First-principles data

Q: What does r2SCAN+rVV10 give for initially bare α-Al2O3(1-102), after adsorbing 4.1 HF per nm² (1.22 nm² cell) (remark: from a provisional projection)?
A: The mean ICOHP of the intact back bonds to O before the modification (surface Al bonded to 1 F of the added atoms) is -5.00 eV and the mean ICOHP of the intact back bonds to O after the modification (surface Al bonded to 1 F of the added atoms) is -4.16 eV.